r²SCAN+rVV10 predicts that an Al atom (in AlBr; bonded to Br, and to 3 O of the surface) of the adsorbed product of the step O-H* + O-AlBr2* → (O)2AlBr* + HBr (earlier: AlBr3 monomer binds at O-H and loses Br as HBr) on a-SiO2 functionalized with OH at 4.1 groups/nm² (coverage 0.69 per nm²) (remark: one small patch, and a learned potential made the glass; the surface is metastable, as it has a lower form; the product may have lower forms) has a length of the Al–Br bond of 2.27 Å, a shortest Al–O_surf bond distance of 1.73 Å, a d_max(Al–O_surf) of 1.98 Å and a height relative to the topmost heavy atom of the surface before adsorption of -0.3 Å.